{"formula": "Al2GeSiO7", "sg": "Cm", "xc": "rigid-ion Morse (force field)", "cell volume per atom [A^3/atom]": 10.3}
{"formula": "Ni3VTe8", "sg": "C2/m", "xc": "rVV10", "cell volume per atom [A^3/atom]": 25.1}
{"formula": "Al5PAs3Sb", "sg": "Imm2", "xc": "PBE", "calculated smallest direct gap [eV]": 1.115}
{"formula": "gamma-CuTi-type AgZr", "case": "(100) facet, 8.6 Å film", "xc": "PBEsol", "mean distance to the closest neighbouring atom [Å]": 2.858, "z_max − z_min of the slab's atomic positions [Å]": 6.843, "shortest interatomic distance [Å]": 2.827}
{"formula": "TiZrSe4", "sg": "P2/m", "case": "Bi-on-Se substitution (Bi_Se) (next to 2 Ti and 1 Zr), under -1.5% of biaxial strain in the (100) plane, 25% Bi", "xc": "LDA", "electronic DOS in a window of about ±0.4 eV centered on the Fermi energy [states/eV per atom]": 0.554}
{"formula": "AlCoO3", "sg": "R-3", "case": "(0001) facet, 4.3 Å film", "xc": "PET-OMat-S (machine-learned potential)", "surface energy γ [J/m^2]": 1.71}
{"formula": "ZrHfGe2O8", "sg": "C2", "case": "neutral interstitial F (F_i), 24-atom cell", "xc": "PBEsol", "remark": "doubtful: it relaxed to a cell whose proportions differ from the given one's by over 8%", "net spin magnetization integrated over the cell [Bohr magnetons]": 1, "largest local magnetic moment (spin contribution) [Bohr magnetons]": 0.226}
{"formula": "Ir3Al4", "sg": "C2/m", "xc": "PBE", "lattice constant a [Å]": 12.04, "cell parameter along the b axis [Å]": 4.124, "cell length c [Å]": 5.061, "ρ_calc [g/cm³]": 9.332, "mean distance to the closest neighbouring atom [Å]": 2.529, "conventional unit-cell parameter β [degrees]": 104.3}
{"formula": "theta-Al2O3", "sg": "C2/m", "case": "(100) surface, 5.7 Å film", "experiment": "Al2O3 (phase not stated): mean surface energy = 0.905 J/m² (polycrystal)", "xc": "PET-OMAD-S (machine-learned potential)", "surface energy γ [J/m^2]": 0.69}
{"formula": "Cd2SSe", "sg": "P3m1", "case": "neutral missing S atom (V_S) (site 1 of 2), 32-atom cell, from the pure elements", "xc": "PBEsol", "energy of formation [eV]": 2.91}
{"formula": "HgMg3S3Se", "sg": "P3m1", "xc": "PBE", "cell volume per atom [A^3/atom]": 25.0}
{"formula": "AgBP2S6", "sg": "C2", "case": "nanosheet, 2 layers", "xc": "HSE06@PBE", "electron affinity χ [eV]": 4.21}